Computed values

1. RbAuSe (Cmcm), +2% biaxial strain in the (001) plane, other dimensions held: hybrid DFT (HSE06) computed smallest direct gap 2.940 eV
2. RbBrF$_{2}$ (R$\bar{3}$m): LDA (VWN) computed smallest direct gap 2.765 eV
3. CdHgSi2P4 (I-4): HISS computed smallest direct gap 2.271 eV, hole mass (harmonic mean over directions) 0.310 m_e
4. Cs6OSe2 (P-3m1), at 0.5 GPa: DD-r²SCANH computed smallest direct gap 3.733 eV, median energy of the optical transitions 7.633 eV